Calculated properties

Ruddlesden–Popper Ba<sub>3</sub>Zr<sub>2</sub>O<sub>7</sub>, point defect Zr<sub>Ba</sub>, Wyckoff position 4e (0, 0, 0.19), at the chemical potential limit most favorable to the defect | r²SCAN with HSE06 band edges (remark: further charges may be stable) | formation energy at the VBM for charge state +2 -5.02 eV | formation energy at the VBM for charge state +1 -0.92 eV
monoclinic ScPd<sub>2</sub>Zn<sub>2</sub> [C2/m], (1 0 0)-oriented surface, outermost layer Pd, subsurface 2 Zn | r2SCAN | work function 4.30 eV
zinc-blende GaAs [F-43m], interstitial Pt | r²SCAN with HSE06 band edges (remark: further charges may be stable) | ZPL energy for electron capture by the +1 charge state 1.10 eV | Franck-Condon shift d<sub>FC</sub> for capture of an electron by a center of charge +1 0.14 eV | mean phonon energy ħω for electron capture at q = +1 20 meV | lower bound on the HR factor for electron capture at charge +1 7.2 | classical activation energy for non-radiative electron capture by a centre of charge +1 1.59 eV | peak emission energy E<sub>em</sub> for electron capture at charge +1 (if radiative) 0.96 eV
tetragonal MgGeSb<sub>2</sub> [I-42d], point defect H<sub>i</sub> | r²SCAN+rVV10 with HSE06 band edges | E(1−/1+) - E<sub>VBM</sub> 0.51 eV | E<sub>CBM</sub> - E(1−/1+) 0.49 eV
monoclinic C<sub>6</sub>H<sub>3</sub>Cl<sub>2</sub>OTl [P2<sub>1</sub>/c], point defect N<sub>O</sub> | HSE06 (remark: further charges may be stable) | E(1−/0) - E<sub>VBM</sub> 1.65 eV | E<sub>CBM</sub> - E(1−/0) 2.14 eV
Cd3ZnS4 [P-43m], N on S's site | HSE06 | E(2+/3+) - E<sub>VBM</sub> 0.20 eV | E<sub>CBM</sub> - E(2+/3+) 2.14 eV | E(1−/0) - E<sub>VBM</sub> 0.60 eV | E<sub>CBM</sub> - E(1−/0) 1.73 eV
ZnSc2O4 [Fd-3m], interstitial O | r²SCAN with HSE06 band edges (remark: further charges may be stable) | full width at half maximum of the emission band at 300 K for hole capture at charge -2 0.66 eV
double perovskite Nd<sub>2</sub>CoMnO<sub>6</sub>, (1 0 -1)-oriented surface, outermost layer O, subsurface O, O and Nd<sub>2</sub>CoMn | r²SCAN+U (remark: 4f moments left out) | magnetic moment within the atomic spheres of the uppermost Co atoms 2.47 Bohr magnetons | magnetic moment within the atomic spheres of the uppermost Mn atoms 2.69 Bohr magnetons
cubic ZnTe [F-43m], V<sub>Te</sub>–V<sub>Te</sub> center | HSE06 (remark: v_Te–v_Te can rearrange into a lower defect; shallow levels aren't counted) | most positive stable charge state 4 e | lower limit of the stable charge-state range 0 e
corundum (Al<sub>2</sub>O<sub>3</sub>), point defect Ti<sub>Al</sub> | HSE06 | FWHM at 300 K of the luminescence from electron capture by a centre of charge +1 0.86 eV
orthorhombic BPS<sub>4</sub> [I222], point defect V<sub>S</sub> | DD-RSH-CAM (remark: further charges may be stable) | E(0/1+) - E<sub>VBM</sub> 0.61 eV | E<sub>CBM</sub> - E(0/1+) 3.34 eV
chalcopyrite BeGeAs<sub>2</sub>, point defect As<sub>i</sub> | r²SCAN with HSE06 band edges | zero-phonon transition energy for hole capture by the q = -1 defect 0.66 eV | lattice relaxation energy for hole capture by the -1 charge state 0.19 eV | average phonon energy ⟨ħω⟩ for hole trapping at a defect of charge -1 25 meV | Huang–Rhys factor (lower bound) for hole capture in the -1 charge state 7.5 | classical barrier ΔE<sub>b</sub> for non-radiative hole capture in the -1 charge state 0.29 eV | vertical emission energy for radiative hole capture by the -1 state 0.47 eV